First-principles data

ScNbFeSi2 (space group C2/m); r2SCAN; average distance between Si and its 9 nearest neighbours: 2.608 Å